First-principles data

Within r²SCAN+rVV10, (NH4)2BeF4 [Pnma] is found to have a magnetic moment of 0.00 μ_B/atom.
Within GGA-PBE, Gd2NCl3 [Ibam] is found to have a magnetic moment of 0.00 μ_B/atom.